Computed values

1. bare W(110) vs. a-SiO2 (4.1 OH/nm²), initial uptake of tris(dimethylamino)silane after the inhibitor (dimethylamino)trimethylsilane (100 Pa; a layer with a one-molecule gap in each cell wherever it stays), P_prec = 10 Pa: transition-state theory on r2SCAN+rVV10 (no better than guessing on published processes) (remark: this method missed its lab check on sticking probabilities; first steps on ideal surfaces, not a film's selectivity; one patch of a glass that a learned potential made; the slab has a lower form; this approach missed its lab check on selectivity; uptake on SiO2 is rough; uptake on W(110) is rough) lg of the substrate-to-substrate uptake rate ratio, W(110) divided by SiO2, T = 150 °C 11.1, lg of the substrate-to-substrate uptake rate ratio, W(110) divided by SiO2, T = 250 °C 10.4